First-principles data

According to HSE06 on r2SCAN geometries, an O atom (neighbours Ga at 1.88 Å (which has 4 O), Ga at 1.88 Å (4 O), Ga at 1.97 Å (4 O); 2.52 Å from the defect) at an O vacancy holding one H (charge +1; as H on metal; the missing O was bonded to 3 Ga; nearest metals Ga at 1.7 Å, Ga at 1.9 Å, Ga at 2.5 Å, Ga at 3.1 Å and Ga at 3.5 Å) in amorphous Ga2O3 (remark: such values missed their lab check; a learned potential made the glass) has a quadrupole coupling C_Q of ¹⁷O of 6.99 MHz and a field-gradient asymmetry η of 0.27.

According to HSE06 on r2SCAN geometries, an O atom (bonded to 3 Ga; 3.73 Å from the defect) at interstitial H (charge -1; as a hydroxyl; nearest metals Ga at 2.4 Å, Zn at 2.5 Å, Ga at 2.5 Å, Zn at 2.7 Å and Zn at 2.8 Å) in a-InGaZnO4 model prepared by cooling at 3 K/ps (remark: such values missed their lab check; a learned potential made the glass; it may ionize in a larger cell; metals trap two of the electrons, and in HSE06 such forms are almost never as stable as charge +1; includes a lasting rearrangement of the glass) has a quadrupole coupling C_Q of ¹⁷O of 5.45 MHz.

According to HSE06 on r2SCAN geometries, an O atom (bonded to 2 In and 1 Ga; to 3 In and 1 Ga without the defect; 1.68 Å from the defect) at interstitial H (charge +1; as a hydroxyl; nearest metals In at 2.5 Å, In at 2.7 Å, In at 2.7 Å, In at 2.9 Å and In at 3.0 Å) in amorphous In-Ga oxide (In:Ga = 3:1) (remark: such values missed their lab check; a learned potential made the glass; includes a lasting rearrangement of the glass) has a quadrupole coupling C_Q of ¹⁷O of 3.16 MHz.

According to HSE06 on r2SCAN geometries, an O atom (bonded to 3 In and 1 Zn; 3.97 Å from the defect) at interstitial H (charge -1; as a hydroxyl; nearest metals Ga at 2.4 Å, Zn at 2.5 Å, Zn at 2.5 Å, In at 2.5 Å and Zn at 2.6 Å) in amorphous In-Ga-Zn-O (In:Ga:Zn = 2:1:3) (remark: such values missed their lab check; a learned potential made the glass; it may ionize in a larger cell; metals trap two of the electrons, and in HSE06 such forms are almost never as stable as charge +1; includes a lasting rearrangement of the glass) has a quadrupole coupling C_Q of ¹⁷O of 2.02 MHz.